Simulation summary

Within PBEsol, H_i[0] in Cs2HfBrI5 (I4mm, tetragonal) (relative to the pure elements, supercell of 36 atoms) is found to have a defect formation energy of 1.95 eV.
Y3Ru2Zn (P4/mmm, tetragonal) was studied in HSE06, where its density of states within about 0.2 eV of the Fermi level equals 0.532 states/eV per atom.
Within PBEsol, a neutral Se vacancy (next to 3 Hg and 1 Zn) in Cd3Hg3Zn2Se8 (Cmm2) (32-atom cell, from the pure elements) is found to have a defect formation energy of 1.73 eV.
Within LDA, Al_Ga[0] (next to 1 As and 3 P) in Ga3Al5P4As4 (R3m, rhombohedral) (periodic cell with 48 atoms) is found to have a calculated widest gap near the Fermi level of 0.991 eV and a calculated gap between filled and empty levels of 0.991 eV.
A neutral La vacancy in La2Pt4AlGe3 (P-4m2) (30-atom cell) was studied in r²SCAN, where its density of states within about 0.4 eV of the Fermi level equals 0.502 states/eV per atom.
The (010) surface of Ag2HgSiSe3Te (Cm) (16.7 Å film) was studied in mBEEF, where its ionization energy equals 5.94 eV.
N substituting for O in Sr2TiOsO6 (Fm-3m) (1 in 18) was studied in r²SCAN, where its lattice constant a equals 7.847 Å, its mean distance from the doped site to its 2 nearest neighbours equals 1.893 Å and its change in volume per atom equals 0.168 %.
Within r2SCAN+D3(BJ), As_P in RbK2P (Fm-3m, cubic) (1/8 substitution) is found to have a substitution energy of -0.45 eV.
TiNb5Ni9 (Cm) was studied in r²SCAN, where its mean distance from Ti to its 12 nearest neighbours equals 2.666 Å and its mean distance from Nb to its 12 nearest neighbours equals 2.684 Å.
Sc3RuAl3Sn2 (P-62m, hexagonal) was studied in HSE06, where its density of states within about 0.2 eV of the Fermi level equals 0.203 states/eV per atom.
Within PBEsol, LaYAu4 (P4/mmm, tetragonal) is found to have a bulk modulus of 101 GPa.
Within r²SCAN, Heusler Rh2CuSn (110) (Fm-3m, cubic) (6.5 Å thick film) is found to have a density of states within about 0.2 eV of the Fermi level of 0.822 states/eV per atom.